First-principles data

When AuGeTe (Pmn2_1, orthorhombic) is calculated with r²SCAN, the root mean square Fermi velocity is 6.23 10⁵ m/s, the intraband plasma frequency for a-axis polarisation is 4.86 eV, the Drude plasma frequency for E ∥ b is 1.01 eV and the c-axis plasma frequency is 3.66 eV.

When Na5AsS4Br2 (Amm2, orthorhombic) is calculated with an independent-particle absorption spectrum (r2SCAN, shifted to HSE06's gap), the calculated absorption onset offset E_onset − E_g is 0.56 eV, the birefringence at 589 nm is 0.043 and the refractive index at 589 nm is 1.92.

We ran r²SCAN on MgCd2O3 (Cmc2_1, orthorhombic) and found that its lattice thermal conductivity along the most conductive direction at room temperature (BTE, r2SCAN) is 11.26 W/(m·K).

We ran HSE on Sc(TeO3)F (Pnna) and found that its calculated VBM–CBM gap is 4.59 eV.

We ran AMSET without the carriers' screening of phonons (r2SCAN's bands fitted to HSE06's, with spin-orbit coupling) on CsSn2(AsO4)3 (R-3, rhombohedral) (temperature: 900, bands: hse06, carriers: holes, doping: 19) and found that its ratio of POP to total scattering rate for holes in the pristine crystal at T = 900 K is 85 %, its polar optical phonon scattering rate of holes in the pure crystal at 900 K is 640.5 per ps and its S (AMSET, p = 10¹⁹ cm⁻³, T = 900 K) is 659 μV/K.

We ran r2SCAN+U on orthorhombic NH4MnF3 and found that its bulk modulus B_0 is 72 GPa.

When Ba2NiRuO6 (Fm-3m) is calculated with r²SCAN, the bulk modulus B_0 is 145 GPa.

When NaMoO3 (Pm-3m, cubic) is calculated with r²SCAN, the difference in %R between polarizations (λ = 633 nm) is 0 points, the mean imaginary relative permittivity ε″ due to interband transitions in the 800–2500 nm range is 0.7, the average C_abs/V of a small sphere in water (λ = 700–1350 nm) is 18.1 μm² per μm³ and the average C_abs/V of a small sphere in water (λ = 400–700 nm) is 32.2 μm² per μm³.